formula, symmetry, case, method, remark, workfunction [eV]
Pd8CuIn2 intermetallic, -, "(100)-oriented film, about 13 Å thick (on the ordered crystal's own axes)", SG4, -, 4.28
Co2ZnAl3 intermetallic, "P4/mmm, No. 123", "(101) facet, 8.2 Å film", r2SCAN, doubtful, 4.16
Ru6Pt, R-3m, "(10-11) surface, 9.3 Å film", PBEsol, -, 4.84
Zr2TaSe6, -, "neutral Ta vacancy in a sheet, 36-atom cell", HSE06, -, 6.04